Computed values

r²SCAN with spin–orbit coupling predicts that conduction electrons in Ag3Hg2In3Te8 in P-4 (remark: The undoped crystal's own electrons and holes change the coefficient by 10 μV/K or more up to 10¹⁸ per cm³ at 600 K and up to 10¹⁹ at 900 K, and the second set's often at heavier doping and lower temperature too. Those values hang on the gap, and on giving electrons and holes the same relaxation time. r2SCAN usually makes a gap too narrow. HSE06 gives these bands a gap of 0.48 eV) has a Seebeck coefficient at 300 K (doping 1e+18 per cm³) of -96 μV/K and a Seebeck coefficient at 300 K (doping 1e+19 per cm³) of -43 μV/K. r²SCAN with spin–orbit coupling gives Bi2Hf3Pt4Sb2 in I-42m (remark: The undoped crystal's own electrons and holes change the coefficient by 10 μV/K or more up to 10¹⁸ per cm³ at 600 K and up to 10¹⁹ at 900 K, and the second set's often at heavier doping and lower temperature too. Those values, of which some even have their sign reversed, hang on the gap, and on giving electrons and holes the same relaxation time. HSE06 gives these bands a gap of 0.71 eV) a undoped Seebeck coefficient (a, 300 K) of -181 μV/K, a undoped Seebeck coefficient (a, 600 K) of -127 μV/K, a undoped Seebeck coefficient (a, 900 K) of -104 μV/K, a undoped Seebeck coefficient (c, 300 K) of -334 μV/K, a undoped Seebeck coefficient (c, 600 K) of 24 μV/K and a undoped Seebeck coefficient (c, 900 K) of 96 μV/K.